Calculated properties

Ta2Ni(110) (I4/mcm)/Na3P(10-10) (P63/mmc) Schottky contact
functional: r²SCAN+rVV10 with HSE06 band edges
remark: this method failed a lab check: a barrier's change between two metals on one substrate
n-type Schottky barrier: -0.472 eV
p-type Schottky barrier: 1.63 eV

Ni on InAlAs2(001)
functional: r²SCAN with HSE06 band edges
remark: this method failed a lab check: a barrier's change between two contacts on one III–V crystal; this method failed a lab check: a barrier's change between two nitrides or other such compounds on Si or Ge
n-type Schottky barrier: 0.615 eV
p-type Schottky barrier: 0.745 eV